| Crystal | Symmetry | Theory | Result |
|---|---|---|---|
| Al6Ca4O13 | #217 | Boltzmann equation in r²SCAN | coherence fraction κC/(κP + κC) at 300 K from r2SCAN BTE calculations 7.79 %; lattice thermal conductivity anisotropy ratio κ_max/κ_min at 300 K (BTE, r2SCAN) 1.00; lattice thermal conductivity along the least conductive direction at 300 K (BTE, r2SCAN) 6.15 W m-1 K-1; mode-averaged phonon linewidth normalized by frequency at 300 K with the r2SCAN meta-GGA 1.5 %; directionally averaged lattice contribution to the thermal conductivity at 300 K (DFT, r2SCAN) 6.15 W m-1 K-1 |
| ilmenite-type LiAsO3 | - | Boltzmann equation in r²SCAN+rVV10 | coherence fraction κC/(κP + κC) at 300 K from r2SCAN BTE calculations 1.75 %; lattice thermal conductivity anisotropy ratio κ_max/κ_min at 300 K (BTE, r2SCAN) 3.61; lattice thermal conductivity along the least conductive direction at 300 K (BTE, r2SCAN) 8.14 W m-1 K-1; average phonon linewidth-to-frequency ratio at 300 K from the Boltzmann transport equation with r2SCAN 1.40 %; average lattice thermal conductivity at 300 K (r2SCAN+rVV10) 22.3 W m-1 K-1 |